DFT results

Crystal; Space group; Case; Theory; Remark; WF [eV]; lab value
rock-salt NbC; Fm-3m; (001) surface, 9.0 Å film; PBEsol; -; 3.70; NbC (Fm-3m): work function = 3.8 eV
Pt3Au2Cu; -; thin (100)-oriented layer, around 9 Å in thickness, indices relative to the ordered structure's axes; revPBE; -; 4.86; -
AgAu (101); #123; film thickness 7.0 Å; r2SCAN; -; 4.82; -
ScSb3Se2Te4; -; neutral Sb vacancy (site 3 of 3) in a sheet, 20-atom cell; PBEsol; doubtful; 5.05; -